Simulation summary

With transition-state theory on optB88-vdW//r2SCAN+rVV10, we obtain for the reaction SiMe2(C2H4CF3)(NMe2) → SiMe2(C2H4CF3)* + NMe2* (SiMe2(C2H4CF3)(NMe2) = (dimethylamino)dimethyl(3,3,3-trifluoropropyl)silane) on bare (100) face of TiN (1.16 nm² cell, gas at 10 Pa) (remark: r2SCAN+rVV10 missed its lab check on sticking probabilities; with estimated vibrations) a log10(k/s⁻¹) from the adsorbed state at 250 °C of 0.8.
Calculations on the reaction Ta(NtBu)(NMe2)3 → C10H26N4Ta* + H* (by C-H scission; Ta(NtBu)(NMe2)3 = (tert-butylimido)tris(dimethylamido)tantalum) at a full inhibitor layer of butanethiol (bound by BuSH → C4H9S* + ½ H2; 6.1 per nm²), less one molecule per cell, on clean copper (111) surface (1.48 nm² cell, gas at 10 Pa) with transition-state theory on rev-vdW-DF2//r2SCAN+rVV10 (remark: not checked against measurements; a product has no bond to the surface, and might desorb; a surface atom is drawn up, over an unknown barrier; an unconfirmed saddle; its electronic state is in doubt; with estimated vibrations) yield a log10(k_rev/s⁻¹) at 250 °C of 2.1.
With ωB97M-V//r2SCAN+rVV10, we obtain for the reaction C7H8N* + H* → toluidine at a full inhibitor layer of p-toluidine (bound by toluidine + OH* → C7H8N* + H2O; 4.2 per nm²) on non-crystalline HfO₂ with 6.7 surface OH groups per square nanometer (1.19 nm² cell) (remark: r2SCAN+rVV10 missed its lab check on layers' densities and losses; one patch of a glass that a learned potential made) an activation energy barrier of 0.76 eV, a ΔEr (products adsorbed on the surface) of 0.31 eV, a reaction energy to the separated products of 1.72 eV and a desorption energy E_des of the gas-phase product of 1.41 eV.
Calculations on HfCl4 adsorbed on a full inhibitor layer of (dimethylamino)trimethylsilane (bound by SiMe3(NMe2) → SiC3H9* + C2H6N*; 0.7 per nm²) on amorphous SiO₂ after drying, with exposed, strained Si and a free OH coverage of 1.4 per nm² (1.45 nm² cell) with transition-state theory on ωB97M-V//r2SCAN+rVV10 (remark: not checked against measurements; one patch of a glass that a learned potential made; the slab has a lower form; with estimated vibrations) yield an Arrhenius E_des for intact molecular desorption at 250 °C of 1.00 eV, a log10(k_des/s⁻¹) for molecular desorption at 150 °C of 6.2, a log10(k_des/s⁻¹) for molecular desorption at 250 °C of 8.5 and a log10(k_des/s⁻¹) for molecular desorption at 350 °C of 10.0.
With transition-state theory on rev-vdW-DF2//r2SCAN+rVV10, we obtain for bis(ethylcyclopentadienyl)ruthenium adsorbed on a full inhibitor layer of 1-hexene (bound by BuCHCH2 → C6H11* + ½ H2; 4.4 per nm²) on bare Ru(0001) (1.57 nm² cell, gas at 10 Pa) (remark: not checked against measurements; with estimated vibrations) a log10 θeq of the intact molecule at 250 °C, neglecting reactions of -9.5.
With optB88-vdW//r2SCAN+rVV10, we obtain for the reaction [C4H9S]* + Ta(NMe2)5 → NMe2* + [C4H9S]Ta(NMe2)4 (Ta(NMe2)5 = pentakis(dimethylamido)tantalum) at a full inhibitor layer of butanethiol (bound by BuSH → C4H9S* + ½ H2; 6.1 per nm²), less one molecule per cell, on bare W(110) (1.48 nm² cell) (remark: not checked against measurements; an inhibitor lifts off the surface, over an unknown barrier; from a constrained structure, not a true saddle; the reference layer relaxed to a lower form) a transition-state energy relative to the separated reactants of 7.46 eV and an activation barrier from the adsorbed state of 8.36 eV.
With optB88-vdW//r2SCAN+rVV10, we obtain for MoF6 adsorbed on a full inhibitor layer of butanal (bound by butanal → C4H7O* + ½ H2; 5.9 per nm²) on bare Mo(110) (1.54 nm² cell) (remark: not checked against measurements; the adsorbed precursor is ionized, so this holds only at about one per cell) a ΔE_ads for the molecularly adsorbed state (negative = stable) of -1.57 eV.